| formula | case | method | remark | result |
|---|---|---|---|---|
| the reaction CH2CCHC(CH)O* → CH2CCHCO* + CH* on Al/Ru-terminated RuAl(110) | - | harmonic transition-state theory on optB88-vdW//rev-vdW-DF2 | the same calculation in rev-vdW-DF2 missed its lab check on barriers | lg(k_fwd/s⁻¹) at 200 °C 7.6; lg(k_fwd/s⁻¹) at 300 °C 8.6; lg(k_fwd/s⁻¹) at 400 °C 9.3; log10 of the reverse rate constant in s⁻¹ at 300 °C, per site at unit coverages 5.2 |
| an As vacancy with added H near the interface of Al2O3 on cation-terminated In0.5Ga0.5As(001) | 4.9 Å into the In0.5Ga0.5As from interface 1, the upper cation-terminated (001) face of In0.5Ga0.5As against Al2O3 | HSE06 | one site in one model | net spin magnetic moment in charge state 0 0.00 Bohr magnetons; distance from the H atom to its nearest bonded neighbor, Ga, in the 0 charge state 1.573 angstrom; intrinsic atomic orbital charge, H atom, q = 0 -0.13 e |
| amorphous gallium-zinc oxide (5:1 Ga:Zn) | Ga atom (bonded to 4 O at 1.82 to 1.86 Å), quenched, defect-free, sample ID 8 | LAK on r2SCAN geometries | such values missed their lab check; a learned potential made the glass; the sign means little, as η is near 1 | ⁷¹Ga C_Q -15.4 MHz |
| substitutional nitrogen impurity (N_O) in an amorphous oxide of Ga and Zn in the atomic ratio 1:2 | O site, first coordination shell in the undefected structure: 2 Ga (1.86, 1.88 Å) + 1 Zn (1.96 Å) | HSE06 (relaxed in HSE06) | a learned potential made the glass; not checked against measurements, and a related check on crystals missed; one site in one model | effective two-electron correlation energy (U_eff) 0.36 eV |